According to B2GP-PLYP-D3(BJ)//ωB97X-D3(BJ), the gas-phase dissociative ionization e⁻ + IrMe2 → IrMe + CH3⁺ + 2 e⁻ (remark: not checked against measurements) has a thermodynamic threshold (T = 0 K) of 12.41 eV. At the B2GP-PLYP-D3(BJ)//ωB97X-D3(BJ) level, the gas-phase dissociative electron attachment e⁻ + BMe(OMe)2 → BMe(OMe) + OCH3⁻ (remark: not checked against measurements) shows a thermodynamic threshold (T = 0 K) of 4.20 eV. According to ωB97M-V//ωB97X-D3(BJ), the gas-phase dissociative electron attachment e⁻ + GeF(NH2)3 → GeF(NH2)2 + NH2⁻ (remark: not checked against measurements) has a thermodynamic threshold (T = 0 K) of 3.12 eV. According to CCSD(T)//ωB97X-D3(BJ), the gas-phase dissociative ionization e⁻ + ZnMe(GeH3) → ZnMe⁺ + GeH3 + 2 e⁻ (remark: not checked against measurements) has a thermodynamic threshold (T = 0 K) of 10.21 eV. At the B2GP-PLYP-D3(BJ)//ωB97X-D3(BJ) level, the gas-phase DEA channel Si(CF3)4 + e⁻ → Si(CF3)3 + CF3⁻ (remark: not checked against measurements) shows a thermodynamic threshold (T = 0 K) of 1.80 eV. At the ωB97M-V//ωB97X-D3(BJ) level, the gas-phase dissociative ionization e⁻ + GeOCl2 → GeOCl⁺ + Cl + 2 e⁻ (remark: not checked against measurements) shows a thermodynamic threshold (T = 0 K) of 12.80 eV. According to ωB97M-V//ωB97X-D3(BJ), the gas-phase dissociative electron attachment e⁻ + HCO → CO + H⁻ (remark: not checked against measurements) has a thermodynamic threshold (T = 0 K) of -0.15 eV. According to B2GP-PLYP-D3(BJ)//ωB97X-D3(BJ), the gas-phase dissociative electron attachment e⁻ + MoCp → Mo + Cp⁻ (remark: not checked against measurements) has a thermodynamic threshold (T = 0 K) of 0.65 eV.